With LDA, we obtain for a (110)-oriented surface of cubic CoFe (Pm-3m) (7.8 Å slab) a WF of 5.26 eV.

Calculations on an I-for-S substitution (I_S) (next to 2 Hf and 1 Te) in a sheet of Hf2Te3S3 (1/12 substitution) with PBE (remark: doubtful) yield a WF of 4.66 eV.

Calculations on a (010)-oriented surface of orthorhombic CoCuSi2 (Pmc21) (16.9 Å slab) with AM05 yield a WF of 3.87 eV.

With PBEsol, we obtain for a (001)-oriented surface of orthorhombic Sc2AlAs3 (Immm) (5.7 Å slab) a WF of 4.03 eV.